Calculated properties

CrMoN$_2$ in P4/mmm, at a pressure of 6 GPa
functional: PBEsol+SOC
average DOS within approximately ±0.2 eV of the Fermi level: 0.725 states/eV per atom
largest single-site spin moment (m$_{max}$): 2.202 μ_B
highest atom-resolved orbital moment m$_L$ in absolute value: 0.035 μ_B

calcium digermanide (CaGe$_2$) in P4$_2$/mnm
functional: WC
average DOS within approximately ±0.2 eV of the Fermi level: 0.321 states/eV per atom

Y$_2$Pt$_4$MgGa in P$\bar{3}$m1
functional: LDA (VWN)
average DOS within approximately ±0.2 eV of the Fermi level: 0.430 states/eV per atom

AgCu4NiSn2 in Pm
functional: WC
average DOS within approximately ±0.2 eV of the Fermi level: 0.391 states/eV per atom